First-principles data

- PbHfO3 (space group P4mm): HSE06 (remark: doubtful: it includes the strain energy of another functional's geometry) structural energy difference relative to the Pm-3m form -29.48 meV per atom
- lead titanate (space group P4mm, tetragonal): MS2 (remark: doubtful: it includes the strain energy of another functional's geometry) structural energy difference relative to the Pm-3m form 0.30 meV per atom
- T1-phase sodium niobate (space group Cmcm, orthorhombic): LAK (remark: doubtful: it includes the strain energy of another functional's geometry) structural energy difference relative to the Pm-3m form -36.61 meV per atom
- tetragonal BaTiO3 (space group P4mm): LDA structural energy difference relative to the Pm-3m form -1.38 meV per atom
- cesium lead chloride (space group Amm2, orthorhombic): PBEsol structural energy difference relative to the Pm-3m form -13.28 meV per atom
- cubic perovskite barium zirconate, initial structure: P4mm: SevenNet-0 (machine-learned potential) structural energy difference relative to the Pm-3m form 0.00 meV per atom
- SrNbO3 (space group Imma, orthorhombic): r²SCAN (remark: doubtful: it includes the strain energy of another functional's geometry) structural energy difference relative to the Pm-3m form -5.73 meV per atom
- PbZrO3 (space group P4mm): HSE06 (remark: doubtful: it includes the strain energy of another functional's geometry) structural energy difference relative to the Pm-3m form -49.30 meV per atom
- cubic SrTiO3 (space group Pm-3m), started as Pmmm: PBEsol structural energy difference relative to the Pm-3m form 0.00 meV per atom